Compound  Symmetry  System  Functional  Remark  Result
extra O atom at an interstitial site in an m-HfO2(010) stack between TiN(001) electrodes that already holds 7.5 more O per nm²  -  m-HfO2, interface 2, distance to outer electrode plane 9.9 Å, defect density 9.4×10¹³/cm²  DFT-r2SCAN  one site in one model  charge state at the electrode Fermi level -2 e; defect-induced gain in Bader electrons of the electrode -0.68; qB(O), the net Bader charge -1.32 e; closest-neighbor bond length of the O atom, to Hf 2.08 angstrom
Si3N4  -  recoiling N atom, β-Si3N4 structure, off the threefold axes, bonded to 3 Si, 182-atom cell at 0 K, kicked along [0.21 -0.78 0.57 1], 27° from pointing at a bonded neighbour, on a line that passes 0.8 Å from the Si atom 1.5 Å ahead, one trajectory after a recoil of 24.8 eV  DFT-r2SCAN  not checked against measurements  trajectory's peak potential energy above that of the defect-free crystal 19.24 eV
an O vacancy in amorphous In-Ga-Zn oxide (In:Ga:Zn = 1:4:1)  -  174-atom sample no. 4  DD-PBE0  a learned potential made the glass; not checked against measurements  migration energy for long-range transport measured from the global-minimum site, charge state +2 1.20 eV
the gas-phase dissociation Re(OH)4⁺ → Re(OH)3 + OH⁺  -  -  ωB97M-V//ωB97X-D3(BJ)  not checked against measurements  fragmentation energy at 0 K 9.13 eV
NiAl  Pm-3m, cubic  vacancy-assisted iron migration, Ni-site substitutional–vacancy pair, vacancy also on the Ni site  PBEsol on r2SCAN geometries  -  μ(Fe) at the transition state 0.1 Bohr magnetons
a-In–Ga–Zn–O with cation ratio In:Ga:Zn = 4:2:3  -  O atom (bonded to 2 In and 2 Zn; 3.04 Å from the defect) at interstitial H (charge +1; as a hydroxyl; nearest metals In at 2.6 Å, In at 2.7 Å, Zn at 2.9 Å, In at 3.2 Å and In at 3.3 Å)  DFT-r2SCAN  not checked against measurements; a learned potential made the glass; without the cell's charged background, about 0.2 eV higher per unit of positive charge; with the core hole its sign may differ  initial-state O 1s core-level shift (CLS) from the mean O binding energy in the defect-free film 0.50 eV; O 1s binding energy shift in the initial-state approximation, relative to the same atom without the defect 0.35 eV
In-Zn-O in the amorphous phase (In:Zn at. ratio 1:1)  -  In atom (with a share of the trapped electrons; neighbours O at 2.09, 2.15, 2.38 and 2.54 Å; nearest metal Zn at 2.61 Å; 3.06 Å from the defect) at interstitial H (charge -1; as a hydroxyl; nearest metals In at 2.7 Å, In at 2.7 Å, In at 2.9 Å, In at 3.1 Å and Zn at 3.1 Å)  HSE06 ΔSCF on r2SCAN geometries  not checked against measurements; a learned potential made the glass; it may ionize in a larger cell; metals trap two of the electrons, and in HSE06 such forms are almost never as stable as charge +1; includes a lasting rearrangement of the glass; without the cell's charged background, about 0.2 eV higher per unit of positive charge  indium 3d core-level binding energy minus its mean value in the film without defects -0.46 eV
CsCl-type RuAl(110) under a thin melt-quenched TaN layer  -  layer of 44 atoms per nm², mean of 2 samples, 101 Å² surface cell  r2SCAN + Boltzmann transport  this method missed its lab check on pure metals; a learned potential made the layer  non-specularity 1 − p of electron scattering (0 if specular) 0.651; one surface's contribution to (ρ − ρ0)d in a thick film, averaged over all current directions 7.11 μΩ cm nm; dρ/d(1/t) per surface in the thick-film limit, J ∥ [001] 3.19 μΩ cm nm; dρ/d(1/t) per surface in the thick-film limit, J ∥ [1-10] 11.02 μΩ cm nm
the gas-phase dissociation Zn(OH)(iPr-amd) → Zn(OH) + iPr-amd  -  iPr-amd: N,N'-diisopropylacetamidinato  PBE0-D3(BJ)//ωB97X-D3(BJ)  not checked against measurements  BDE at 0 K 3.61 eV
undercoordinated Si atom with a dangling bond and bonds to one Ge and two Si near the interface of nitrogen-incorporated SiO2 on Si0.75Ge0.25(110) constrained in plane to the Si lattice  -  0.9 Å into the Si0.75Ge0.25 from interface 2, total charge 0, reaction: Si• + H2 → Si-H + H  HISS  one path at one site in one model; the released atom ends up bonded, not free; the same calculation in HSE06 missed its lab check  EIS relative to neutral DB + H2(g) 0.00 eV; transition-state energy, ETS, with the bare neutral dangling bond and H2 in the gas phase as the energy zero 1.17 eV; final-state energy on the reaction path, measured from the unreacted neutral dangling bond and isolated H2 0.27 eV; E(separated products) − E(separated reactants) 1.03 eV
gas-phase reaction CrO2I2 → CrO2I + I  -  -  ωB97M-V//PBE0-D3(BJ)  unsure, as CCSD(T) disagrees  bond strength as the dissociation enthalpy at T = 298 K 138.1 kJ/mol; ΔG_rxn at 298 K and 1 bar 94 kJ/mol; ΔG_rxn at 500 K and 1 bar 65 kJ/mol; ΔG_rxn at 700 K and 1 bar 36 kJ/mol
monoclinic HfO2  -  point defect Fe_i, charge 0, spin 1, about C1 symmetry, nucleus: Hf with 7 O at 2.10 to 2.24 Å and 1 Fe at 2.73 Å, 2.73 Å from the atom with the most spin  r2SCAN on HSE06 geometries  hardly checked against measurements for such a metal; the orbital term is left out, and may be large; the isotropic part lacks core polarization  isotropic hyperfine coupling constant of ¹⁷⁷Hf -1.10 MHz; ¹⁷⁷Hf anisotropic hyperfine parameter b (A∥ = a + 2b) -1.56 MHz
a-In–Ga–Zn–O with cation ratio In:Ga:Zn = 1:1:2  -  O atom (bonded to 1 In and 2 Ga; 3.52 Å from the defect) at an O vacancy holding one H (charge +1; as H on metal; the missing O was bonded to 1 In, 1 Ga and 2 Zn; nearest metals Zn at 1.9 Å, Zn at 1.9 Å, In at 2.3 Å, Ga at 2.9 Å and Ga at 3.6 Å)  DFT-r2SCAN  such values missed their lab check; a learned potential made the glass  oxygen-17 quadrupolar coupling C_Q 4.04 MHz; electric-field-gradient (EFG) asymmetry η 0.87
oxygen vacancy in an O-excess (5.6 nm⁻²) stack of monoclinic HfO2(010) between W(110) electrodes  -  d = 1.8 Å from the electrode's outermost plane, interface 1, 2 Hf + 2 W coordination, 9.4×10¹³ cm^-2  LAK  one site in one model; includes a wider rearrangement of the stack; not checked against measurements  E^f at EF of the metal electrode, vs. O2 molecules 4.61 eV; E_scav(O), this site → interstitial in the electrode interior (negative = exothermic) 5.26 eV; ΔE for O transfer from this site to the nearest interface (negative = exothermic) 0.70 eV
Si(100) slab with F surface coverage of 8.5 atoms per square nanometre, built from the bare p(2×2) surface with buckled dimers  -  1.18 nm² slab cell  r2SCAN+rVV10  a rebuilt layer, which a real surface needn't reach  no. of broken back bonds (whole cell) 1
initially bare bixbyite In2O3(111), after adsorbing 6.8 HCl per nm²  -  removal of one surface atom as H2O(g), 1.78 nm² cell  HSE06//r2SCAN+rVV10  not checked against measurements; a rebuilt layer, which a real surface needn't reach; an upper bound  removal energy at the easiest site found, with any ligands taken from the surface 0.52 eV